## La₂Rh₃Ge (lanthanum rhodium germanide) (P6₃/mmc, No. 194), (10-10) face, 14.6 Å thick layer
GGA-PBEsol results
E_vac − E_F: 3.0 eV

## CaSb (calcium antimonide) (R3m, No. 160), (11-20) face, 7.2 Å thick layer
GGA-PBEsol results
E_vac − E_F: 3.7 eV

## TaV₃Ga₂C₂ (tantalum vanadium gallium carbide) (P3m1, No. 156), (11-20) face, 5.9 Å thick layer
HSE results
E_vac − E_F: 3.8 eV

## Ta₅W₄Pt intermetallic (P4/mmm, No. 123), (110) face, 9.1 Å thick layer
HSE results
E_vac − E_F: 4.8 eV

## La₂PdGa₁₀ intermetallic, (101) surface slab, ~13 Å thick, indexed on the ordered crystal's axes, outermost Ga replaced by In
r²SCAN results
E_vac − E_F: 4.0 eV

## Sc₃FeGa₃Sn₂ intermetallic (P-62m, No. 189), (10-10) face, 18.0 Å thick layer
BEEF-vdW results
E_vac − E_F: 3.9 eV

## TiMo (Pmmn), (010) surface, 14.1 Å film
HSEsol results
E_vac − E_F: 3.4 eV

## V₂Mo₂Al₃ intermetallic (R-3m, No. 166), (0001) face, 18.4 Å thick layer
GGA-PBEsol results
E_vac − E_F: 4.4 eV

## V₃Ru₄Zn intermetallic (R-3m, No. 166), (11-20) face, 6.3 Å thick layer
HISS results
E_vac − E_F: 4.8 eV

## Pd₂Sn intermetallic (P-62m, No. 189), (10-10) face, 19.2 Å thick layer
r²SCAN results
E_vac − E_F: 4.6 eV

## Mg₄La₂PtPd intermetallic (Amm2, No. 38), (010) face, 8.5 Å thick layer
r2SCAN+D3(BJ)+SOC results
E_vac − E_F: 3.2 eV

## BaMnN₃ (barium manganese nitride), (100) surface slab, ≈8-Å-thick layer, indices in the ordered crystal's lattice basis
HISS results
E_vac − E_F: 3.5 eV